Calculated properties

An O atom (bonded to 3 In and 1 Zn at 1.90 to 2.40 Å) in amorphous In-Ga-Zn oxide (In:Ga:Zn = 5:1:6) (defect-free, quenched sample 7) was studied in HSE06 on r²SCAN geometries (remark: such values missed their lab check; a learned potential made the glass), where its electric quadrupole coupling constant C_Q of the O-17 nucleus equals 3.26 MHz. Ru-site B in amorphous Ru₃₇Ta₃₇N₂₆ (avg. over sites) was studied in r2SCAN meta-GGA (remark: not checked against measurements; a learned potential made the glass; some hops don't start from their lowest state; only 2 sites gave a value; sites were chosen for an easy hop of the host's atom), where its jump barrier into an adjacent ruthenium vacancy equals 1.02 eV. Within PBEsol on HSE06 geometries, a nearest-neighbor F_O–F_O pair in alpha-quartz GeO₂ (P3₁21) (charge -1, spin 1/2, about C1 symmetry, nucleus: O with 2 Ge at 1.72 to 1.81 Å, 3.96 Å from the atom with the most spin) (remark: this charge is never the stable one) is found to have an a_iso(¹⁷O) of -85.8 MHz, an axial component of the ¹⁷O hyperfine tensor, (A∥ − A_iso)/2 of -8.31 MHz, an eQV_zz/h at the ¹⁷O nucleus of -7.38 MHz and a net unpaired spin inside the atomic Voronoi polyhedron of 0.061 electrons. Te_O in monoclinic HfO₂ (P2₁/c) (charge -1, spin 1/2, on the O site with 3 Hf at a mean 2.08 Å, about C1 symmetry, nucleus: O with 4 Hf at 2.13 to 2.21 Å, 2.13 Å from the atom with the most spin) was studied in r²SCAN on HSE06 geometries (remark: in a test radical the isotropic part was over 25% off the all-electron value), where its a_iso(¹⁷O) equals -2.25 MHz and its axial component of the ¹⁷O hyperfine tensor, (A∥ − A_iso)/2 equals -3.05 MHz.